DFT results

* Ni2RhPt8 (P-1): DFT-r2SCAN enthalpy of formation -0.1 eV atom⁻¹
* Ba7SbS5 (Cmcm): r²SCAN+rVV10 enthalpy of formation -2.1 eV atom⁻¹